{"compound": "the reaction Ru(acac)3* → Ru(CH3C(O)CHC(CH2)O)(acac)2* + H* on Ru(0001) precovered with 5.0 O per nm²", "system": "1.59 nm² cell, acac: acetylacetonate", "method": "optB88-vdW//rev-vdW-DF2", "remark": "the same calculation in rev-vdW-DF2 missed its lab check on clean surfaces' barriers", "barrier height from the adsorbed reactant to the transition state [eV]": 0.19, "transition-state energy relative to that on the clean surface, both referenced to the gas phase [eV]": 0.54}
{"compound": "the reaction CH3C(CH)O* → CH3C(C)O* + H* on Mo(110)", "method": "rev-vdW-DF2", "remark": "this method missed its lab check", "barrier height from the adsorbed reactant to the transition state [eV]": 0.70}